First-principles data

Compound; Case; Theory; Remark; Result
polar o-HfO2 with 6.25% of the cations replaced by Fe and 1.56% of the O sites left vacant as compensation; cell relaxed to zero stress, single Hf30Fe2O63 SQS, all units switched together via the tetragonal structure; DFT (PBEsol); "the same calculation in r2SCAN+rVV10 missed its lab check; the tetragonal structure is distorted; real films switch at far lower fields"; "intrinsic coercive field from the path's steepest slope (forward) 15.4 MV/cm; intrinsic coercive field from the path's steepest slope (backward) 14.3 MV/cm"
model SiOCH: methylated a-SiO2, 2.8 Si-CH3 nm⁻², 1.4 OH nm⁻²; reaction Ru(acac)2(CO)2 → Ru(acac)2(CO)* + CO (Ru(acac)2(CO)2 = bis(acetylacetonato)dicarbonylruthenium), 1.45 nm² of surface per supercell; rev-vdW-DF2//r²SCAN+rVV10; "r2SCAN+rVV10 missed its lab check on barriers; one patch of a glass that a learned potential made; the slab may have a lower form"; "activation barrier (from the adsorbed state) 1.88 eV; transition-state energy (relative to the separated reactants) 0.91 eV"
product complex of the gas-phase ligand exchange Pt(acac)2 + AlH3 → PtH(acac) + AlH2(acac); "singlet; acac: acetylacetonate"; ωB97M-V//ωB97X-D3(BJ); not checked against measurements; enthalpy at 298 K relative to the separated reactants -191.9 kJ/mol
fluorine-passivated Si(100)-2×1 surface with one fluorine atom on each dimer atom; "etch step (*Si)SnF3 + F2(g) → *SiF + SnF4(g) (F2 breaking the last Sn-Si back bond; once the site has reacted with 2 F2; Sn in place of the reacting Si atom), simulation box with 1.18 nm² in-plane area"; HSE06-D3(BJ)//r²SCAN+rVV10; its k-points omit Γ, so the gap may be too wide; "calculated gap of the thin slab with its surface states (before the step) 2.09 eV; highest occupied level of the slab (before the step, relative to vacuum) -7.54 eV; lowest unoccupied level of the slab (before the step, relative to vacuum) -5.46 eV"